{"formula": "O dangling bond (backed by one Si) with added CH3 near the interface of SiO2 on the polar faces of 4H-SiC", "case": "3.3 Å deep in amorphous SiO2 measured from interface 1, SiO2 on the (0001) Si face of 4H-SiC", "xc": "HSE", "remark": "one site in one model", "total spin magnetic moment (q = +1) [Bohr magnetons]": 1, "largest local magnetic moment by Hirshfeld analysis, on C, charge state +1 [Bohr magnetons]": 0.63}
{"formula": "near-interfacial oxygen vacancy in the Al2O3/Si(001) system", "case": "lower Si(001)/a-Al2O3 interface (interface 2), 2.3 Å into the a-Al2O3, site bonded to 3 Al", "xc": "HSE", "remark": "one site in one model", "total spin magnetic moment (q = +2) [Bohr magnetons]": 0.00, "minimum Al–Al distance across the vacancy (q = +2) [Å]": 3.35}
{"formula": "Si_2Ge≡Ge• dangling bond with added F, near the SiO2/relaxed Si0.5Ge0.5(001) interface", "case": "0.9 angstroms inside the Si0.5Ge0.5 from interface 1", "xc": "HSE", "remark": "one site in one model", "total spin magnetic moment (q = 0) [Bohr magnetons]": 0.00, "shortest bond distance from the F atom, to a neighbouring Ge, charge state 0 [Å]": 1.768, "intrinsic atomic orbital (IAO) partial charge of F in charge state 0 [e]": -0.54}
{"formula": "As vacancy near the interface of pseudomorphic In0.5Al0.5As on In0.5Ga0.5As(001)", "case": "at a depth of 5.1 Å in the In0.5Al0.5As from interface 1, with 2 Al + 2 In as nearest neighbors", "xc": "HSE", "remark": "one site in one model", "total spin magnetic moment (q = -1) [Bohr magnetons]": 0.00, "shortest Al–In separation across the vacancy, charge state -1 [Å]": 2.93}
{"formula": "O vacancy with 2 N in place of 2 O beside it near the interface of Al2O3 on GaN(0001)", "case": "0.8 Å deep in a-Al2O3 on Ga-face GaN (0001), interface 1", "xc": "HSE", "remark": "one site in one model; its depth differs with its charge", "total spin magnetic moment (q = -2) [Bohr magnetons]": 0.00}
{"formula": "Si on Hf's site near the interface of amorphous HfO2 on amorphous InGaZn4O7", "case": "5.4 Å into the amorphous HfO2 from interface 1, at a site bonded to 7 O", "xc": "HSE", "remark": "one site in one model", "total spin magnetic moment (q = 0) [Bohr magnetons]": 0.00, "shortest bond distance from the Si atom, to a neighbouring O, charge state 0 [Å]": 1.611, "intrinsic atomic orbital (IAO) partial charge of Si in charge state 0 [e]": 1.70}
{"formula": "near-interface Si dangling bond backed by three N, Si3N4 on GaN(1-100)", "case": "within non-crystalline Si3N4, 5.0 Å from interface no. 2", "xc": "HSE", "remark": "one site in one model", "total spin magnetic moment (q = -1) [Bohr magnetons]": 0.00, "shortest bond distance from the Si atom, to a neighbouring N, charge state -1 [Å]": 1.797, "intrinsic atomic orbital (IAO) partial charge of Si in charge state -1 [e]": 0.67}
{"formula": "a Si dangling bond (backed by two Si and one O) with added F near the interface of HfSiO4 on Si(001)", "case": "0.7 Å into the Si from interface 1, the upper (001) face of Si against HfSiO4", "xc": "HSE", "remark": "one site in one model", "total spin magnetic moment (q = 0) [Bohr magnetons]": 0.00, "shortest bond distance from the F atom, to a neighbouring Si, charge state 0 [Å]": 1.607, "intrinsic atomic orbital (IAO) partial charge of F in charge state 0 [e]": -0.54}
{"formula": "V_O defect in the interface region of Al2O3 on In0.5Ga0.5As(110)", "case": "2.5 Å into the amorphous Al2O3 from interface 2, the lower (110) face of In0.5Ga0.5As against Al2O3, at a site bonded to 3 Al", "xc": "HSE", "remark": "one site in one model", "total spin magnetic moment (q = +2) [Bohr magnetons]": 0.00, "minimum Al–Al distance across the vacancy (q = +2) [Å]": 4.42}
{"formula": "N_O point defect close to the interface of amorphous SiO2 on amorphous InGaZnO4", "case": "distance to interface 1 = 6.5 Å, in a-InGaZnO4, nearest neighbors 1 × Ga, 1 × In, 1 × Zn", "xc": "HSE", "remark": "one site in one model", "total spin magnetic moment (q = +4) [Bohr magnetons]": 1, "shortest bond distance from the N atom, to a neighbouring O, charge state +4 [Å]": 1.317, "intrinsic atomic orbital (IAO) partial charge of N in charge state +4 [e]": 0.09, "largest local magnetic moment by Hirshfeld analysis, on N, charge state +4 [Bohr magnetons]": 0.50}
{"formula": "vacancy of Pt beside an adatom of H in free-standing monolayer 1T-PtSe2", "xc": "HSE", "remark": "the same atoms are lower as another defect; such sites, shapes and spins missed their lab check", "overall spin moment when the charge is -1 [Bohr magnetons]": 0.0, "nearest-neighbor distance of the H atom (to Se) in the -1 charge state [Å]": 1.48, "H atom height h relative to the outer atomic plane of the sheet at charge -1 [Å]": 1.11, "atomic charge of H by Bader partitioning, total charge -1 [e]": -0.10, "overall spin moment when the charge is -2 [Bohr magnetons]": 1, "nearest-neighbor distance of the H atom (to Se) in the -2 charge state [Å]": 1.48}
{"formula": "interstitial O near the Al2SiO5/GaN(0001) interface", "case": "3.1 Å into the amorphous Al2SiO5 from interface 2, the N face, (000-1), of GaN against Al2SiO5, bonded to 1 Al + 1 O at charge +1, bonded to 1 Al + 1 Si at charge -2", "xc": "HSE", "remark": "one site in one model; the defect moves or rebonds away from this site", "total spin magnetic moment (q = -1) [Bohr magnetons]": 1, "shortest bond distance from the O atom, to a neighbouring Si, charge state -1 [Å]": 1.568, "intrinsic atomic orbital (IAO) partial charge of O in charge state -1 [e]": -0.90, "largest local magnetic moment by Hirshfeld analysis, on O, charge state -1 [Bohr magnetons]": 0.83}